Computed values

| crystal | case | theory | remark | substitutional energy of Sc at the Ti site (μ_Sc and μ_Ti from the pure solids) [eV] | segregation energy E_seg with respect to the same type of site at a depth of 4.6 Å (negative if this site is favoured) [eV] |
|---|---|---|---|---|---|
| Si/Ti-terminated (131) surface of C54-type TiSi₂ containing one Sc-on-Ti point defect 0.6 Å deep | a < b < c setting | RPBE on rescaled rev-vdW-DF2 geometries | the same calculation in rev-vdW-DF2 missed its lab check on pure metals | 0.25 | -0.50 |